First-principles data

## β-Ga2O3 [C2/m], N dopant on an O site adjacent to a vacant Ga site (NO–VGa), charge -1, spin 1/2, on the Ga site with 4 O at a mean 1.84 Å and the O site with 3 Ga at a mean 1.87 Å, about C1 symmetry, nucleus: Ga with 5 O at 1.89 to 2.05 Å, 3.69 Å from the atom with the most spin
DD-PBE0 on HSE06 geometries results
remark: this charge is never the stable one; the isotropic part lacks core polarization
isotropic hf interaction constant a of ⁶⁹Ga: 9.77 MHz
axial hyperfine coupling constant b of ⁶⁹Ga (with A∥ = a + 2b): 1.88 MHz